Rb2SnP2 (Ibam) by AMSET without the carriers' screening of phonons (r²SCAN's bands fitted to HSE06's, with spin-orbit coupling) → POP share of the total hole scattering rate at room temperature (pure crystal) 98 %, ratio of the maximum p-type power factor along the best axis to the worst-axis power factor at the same carrier concentration (AMSET, 300 K) 13.3, doping-optimised p-type AMSET power factor along the most favourable axis at room temperature 2.7 μW/(cm K²), p-type conductivity at p = 10¹⁹ cm⁻³ and 300 K (AMSET) 6 S/cm, μh (p = 10¹⁹ cm⁻³, 300 K, AMSET) 4 cm²/Vs